* Cd1 O8 W2 Zn1 (P2), V$_{\mathrm{W}}$ (q = 0) center (4-fold site), relative to the pure elements, supercell of 24 atoms: vdW-DF-cx (remark: doubtful: it includes the strain energy of another functional's geometry) formation energy 11.95 eV
* Mo1 S2 Se2 W1 (P$\bar{6}$m2), S$_{\mathrm{W}}$ (q = 0) center, relative to the pure elements, supercell of 24 atoms: rev-vdW-DF2 formation energy 5.25 eV
* SiSe2 (Ibam), neutral Se-on-Si antisite, 36-atom cell, Se-rich: SevenNet-l3i5+D3(BJ) (machine-learned potential) formation energy 1.14 eV
* MgZnO2 (P-3m1), neutral O vacancy (next to 6 Zn), 48-atom cell, from the pure elements: MACE-MPA-0+D3(BJ) (machine-learned potential) formation energy 4.84 eV
* Cd2Sn2SSe3 (R3m), neutral Sn vacancy (next to 6 Se), 32-atom cell, from the pure elements: DFT-PBE (remark: doubtful: it includes the strain energy of another functional's geometry) formation energy -0.03 eV
* Mg1 O3 Zn2 (P6$_{3}$mc), Zn$_{\mathrm{Mg}}$ (q = 0) center, relative to the pure elements, supercell of 48 atoms: DFT-PBEsol formation energy 2.36 eV
* SnSi5Ge6 (Pm), neutral Si vacancy (site 5 of 5), 24-atom cell, from the pure elements: MACE-MPA-0 (machine-learned potential) formation energy 1.81 eV
* WCr2Si6 (C222), neutral Cr-on-W antisite, 36-atom cell, from the pure elements: rVV10 (remark: doubtful: it includes the strain energy of another functional's geometry) formation energy -0.57 eV
* MgZn5O6 (R3), neutral O vacancy (site 3 of 4), 24-atom cell, from the pure elements: DFT-PBEsol formation energy 4.38 eV
* barium orthotitanate (Ba$_{2}$TiO$_{4}$) (I4/mmm), V$_{\mathrm{Ti}}$ (q = 0) center, relative to the pure elements, supercell of 35 atoms: MACE-MPA-0+D3(BJ) (machine-learned potential) formation energy 13.62 eV
* Mo1 Nb2 Se8 W1 (Pmm2), V$_{\mathrm{Se}}$ (q = 0) center (next to 2 Mo and 1 Nb), relative to the pure elements, supercell of 24 atoms: r2SCAN+D3(BJ) formation energy 3.08 eV
* Cd1 Hg1 Mg1 Se3 (P3m1), Hg$_{\mathrm{Mg}}$ (q = 0) center, relative to the pure elements, supercell of 24 atoms: revPBE (remark: doubtful: it includes the strain energy of another functional's geometry) formation energy 2.43 eV
* Ir1 Si4 Ti3 (Pm), V$_{\mathrm{Ti}}$ (q = 0) center (site 1 of 3), relative to the pure elements, supercell of 32 atoms: PET-OMAD-S (machine-learned potential) formation energy 2.24 eV
* Ge1 N4 Si2 (I$\bar{4}$2d), H$_{\mathrm{i}}$ (q = 0) center, relative to the pure elements, supercell of 28 atoms: PBE+D3(BJ) (remark: doubtful: it includes the strain energy of another functional's geometry) formation energy 2.13 eV
* Cd3 Hg2 Se2 Te3 (Cm), Te$_{\mathrm{Se}}$ (q = 0) center (next to 4 Cd), relative to the pure elements, supercell of 30 atoms: PBE+D3(BJ) (remark: doubtful: it includes the strain energy of another functional's geometry) formation energy 0.38 eV
* CoSbS (P213), neutral Sb-on-Co antisite, 24-atom cell, from the pure elements: DFT-r2SCAN formation energy 3.15 eV
* Ge1 N8 Si5 (I$\bar{4}$), V$_{\mathrm{N}}$ (q = 0) center (next to 3 Si), relative to the pure elements, supercell of 28 atoms: DFT-PBE formation energy 4.99 eV
* N1 Nb1 Ta1 (P31m), Nb$_{\mathrm{Ta}}$ (q = 0) center, relative to the pure elements, supercell of 27 atoms: DFT-PBEsol (remark: doubtful: it includes the strain energy of another functional's geometry) formation energy -0.04 eV
* S2 Se2 V1 W1 (P$\bar{6}$m2), Vac$_{\mathrm{Se}}$ (q = 0) center, relative to the pure elements, supercell of 24 atoms: DFT (LDA) (remark: doubtful: it includes the strain energy of another functional's geometry) formation energy 2.98 eV
* Si4 Ti1 Zr1 (Amm2), V$_{\mathrm{Si}}$ (q = 0) center (site 2 of 4), relative to the pure elements, supercell of 30 atoms: r2SCAN+SOC (remark: doubtful: it includes the strain energy of another functional's geometry) formation energy 0.79 eV
* Bi1 Sb3 Se1 Te5 (Cm), H$_{\mathrm{i}}$ (q = 0) center, relative to the pure elements, supercell of 30 atoms: PET-OMat-S+D3(BJ) (machine-learned potential) formation energy 0.82 eV
* zinc-blende GaAs (F-43m), neutral As-on-Ga antisite, 32-atom cell, As-rich: PET-OMat-S (machine-learned potential) formation energy 1.23 eV
* Al3 As3 Ga2 Sb2 (Cm), V$_{\mathrm{Sb}}$ (q = 0) center (next to 4 Al), relative to the pure elements, supercell of 30 atoms: PET-OMat-S (machine-learned potential) formation energy 2.55 eV
* Pt1 Se1 Te1 (P3m1), V$_{\mathrm{Te}}$ (q = 0) center, relative to the pure elements, supercell of 27 atoms: DFT-PBE formation energy 1.82 eV